Task: estimate the B2GP-PLYP-D3(BJ)//ωB97X-D3(BJ) result for the gas-phase dissociative ionization e⁻ + MoCp2Me → MoCp2 + CH3⁺ + 2 e⁻ (remark: not checked against measurements).
Answer: reaction threshold energy from thermochemistry at 0 K 11.68 eV

Task: estimate the B2GP-PLYP-D3(BJ)//ωB97X-D3(BJ) result for the gas-phase dissociative ionization e⁻ + B(vinyl)Cl2 → BCl2⁺ + C2H3 + 2 e⁻ (remark: not checked against measurements).
Answer: reaction threshold energy from thermochemistry at 0 K 12.27 eV

Task: estimate the CCSD(T)//ωB97X-D3(BJ) result for the PFCl⁻ + Cl dissociation channel of electron attachment to an isolated PFCl2 molecule (remark: not checked against measurements).
Answer: reaction threshold energy from thermochemistry at 0 K 2.22 eV

Q: What does B2GP-PLYP-D3(BJ)//ωB97X-D3(BJ) give for the gas-phase dissociative ionization e⁻ + IrCp(CO)(py) → IrCp(CO) + pyridine⁺ + 2 e⁻ (py: pyridine) (remark: not checked against measurements; a ground state's spin is unsure)?
A: The reaction threshold energy from thermochemistry at 0 K is 11.26 eV.

Task: estimate the B2GP-PLYP-D3(BJ)//ωB97X-D3(BJ) result for the gas-phase dissociative electron attachment e⁻ + MoMeCl2 → MoMeCl⁻ + Cl (remark: not checked against measurements).
Answer: reaction threshold energy from thermochemistry at 0 K 2.63 eV

Task: estimate the r2SCAN-D4//ωB97X-D3(BJ) result for the gas-phase electron-impact dissociative ionization SiHF2Br + e⁻ → Br⁺ + SiHF2 + 2e⁻ (remark: not checked against measurements).
Answer: reaction threshold energy from thermochemistry at 0 K 15.98 eV

Task: estimate the B2GP-PLYP-D3(BJ)//ωB97X-D3(BJ) result for the gas-phase ion-pair formation e⁻ + SiH2(OiPr) → SiH(OiPr)⁺ + H⁻ + e⁻ (remark: not checked against measurements).
Answer: reaction threshold energy from thermochemistry at 0 K 9.85 eV

Q: What does CCSD(T)//ωB97X-D3(BJ) give for the capture of a free electron by vapor-phase Se(SH)2 with dissociation to Se(SH)⁻ + SH (remark: not checked against measurements)?
A: The reaction threshold energy from thermochemistry at 0 K is 0.14 eV.

Q: What does PBE0-D3(BJ)//ωB97X-D3(BJ) give for the CrO2H + H⁻ channel of DEA to gaseous CrO2H2 (remark: not checked against measurements; the double hybrid and the other functionals disagree)?
A: The reaction threshold energy from thermochemistry at 0 K is 1.42 eV.

Task: estimate the r2SCAN-D4//ωB97X-D3(BJ) result for the gas-phase ion-pair formation e⁻ + CHF2CHF2 → CHF2CHF⁺ + F⁻ + e⁻ (parent molecule: 1,1,2,2-tetrafluoroethane) (remark: not checked against measurements).
Answer: reaction threshold energy from thermochemistry at 0 K 11.03 eV

Q: What does PBE0-D3(BJ)//ωB97X-D3(BJ) give for the reaction Ti(NH2)3(g) + e⁻ → Ti(NH2)2(g) + NH2⁻(g) (remark: not checked against measurements)?
A: The reaction threshold energy from thermochemistry at 0 K is 3.45 eV.

Task: estimate the CCSD(T)//ωB97X-D3(BJ) result for non-resonant production of the Ge⁺/F⁻ ion pair by electron impact on gaseous GeF (remark: not checked against measurements).
Answer: reaction threshold energy from thermochemistry at 0 K 9.68 eV

Task: estimate the r2SCAN-D4//ωB97X-D3(BJ) result for the NH2⁺ + ZrCl2 + 2e⁻ fragmentation channel of gas-phase ZrCl2(NH2) under electron impact (remark: not checked against measurements).
Answer: reaction threshold energy from thermochemistry at 0 K 15.50 eV

Q: What does B2GP-PLYP-D3(BJ)//ωB97X-D3(BJ) give for the gas-phase dissociative electron attachment e⁻ + GaMe3(C2H4) → GaMe2(C2H4) + CH3⁻ (remark: not checked against measurements)?
A: The reaction threshold energy from thermochemistry at 0 K is 2.74 eV.

Task: estimate the ωB97M-V//ωB97X-D3(BJ) result for the AsF2 + Cl⁻ channel of DEA to gaseous AsF2Cl (remark: not checked against measurements).
Answer: reaction threshold energy from thermochemistry at 0 K -0.11 eV

Q: What does PBE0-D3(BJ)//ωB97X-D3(BJ) give for RuI(g) + e⁻ → Ru⁻(g) + I(g) (remark: not checked against measurements; includes a large, rough spin-orbit shift; an atom's spin-orbit lowering may be too small)?
A: The reaction threshold energy from thermochemistry at 0 K is 1.80 eV.

Task: estimate the r2SCAN-D4//ωB97X-D3(BJ) result for the gas-phase dissociative ionization e⁻ + Ga(SiMe3)Cl2 → GaCl2⁺ + SiMe3 + 2 e⁻ (remark: not checked against measurements).
Answer: reaction threshold energy from thermochemistry at 0 K 11.24 eV

Task: estimate the B2GP-PLYP-D3(BJ)//ωB97X-D3(BJ) result for the gas-phase ion-pair formation e⁻ + TiCpMe2 → TiMe2⁺ + Cp⁻ + e⁻ (remark: not checked against measurements).
Answer: reaction threshold energy from thermochemistry at 0 K 9.12 eV

Q: What does ωB97M-V//ωB97X-D3(BJ) give for the gas-phase ion-pair formation e⁻ + ZrCl3(NHtBu) → ZrCl3⁻ + NHtBu⁺ (rearranged) + e⁻ (remark: not checked against measurements; a ground state's spin is unsure)?
A: The reaction threshold energy from thermochemistry at 0 K is 7.64 eV.

Q: What does B2GP-PLYP-D3(BJ)//ωB97X-D3(BJ) give for the gas-phase dissociative electron attachment e⁻ + TiCl3(OEt) → TiCl3 + OEt⁻ (remark: not checked against measurements)?
A: The reaction threshold energy from thermochemistry at 0 K is 2.71 eV.

Task: estimate the r2SCAN-D4//ωB97X-D3(BJ) result for the gas-phase dissociative electron attachment e⁻ + AsH2(NHMe) → AsH2 + NHMe⁻ (remark: not checked against measurements).
Answer: reaction threshold energy from thermochemistry at 0 K 2.03 eV

Q: What does PBE0-D3(BJ)//ωB97X-D3(BJ) give for the gas-phase dissociative electron attachment e⁻ + IrCp(CO)(N2) → Ir(CO)(N2) + Cp⁻ (remark: not checked against measurements)?
A: The reaction threshold energy from thermochemistry at 0 K is 1.76 eV.

Task: estimate the B2GP-PLYP-D3(BJ)//ωB97X-D3(BJ) result for the gas-phase ion-pair formation e⁻ + HMe-amd → CH3NHCNCH3⁺ + CH3⁻ + e⁻ (parent molecule: N,N'-dimethylacetamidine) (remark: not checked against measurements).
Answer: reaction threshold energy from thermochemistry at 0 K 9.34 eV

Task: estimate the B2GP-PLYP-D3(BJ)//ωB97X-D3(BJ) result for the gas-phase dissociative electron attachment e⁻ + MoO2(Me-amd) → MoO(Me-amd)⁻ + O (Me-amd: N,N'-dimethylacetamidinato) (remark: not checked against measurements; a ground state's spin is unsure; spin-contaminated).
Answer: reaction threshold energy from thermochemistry at 0 K 6.93 eV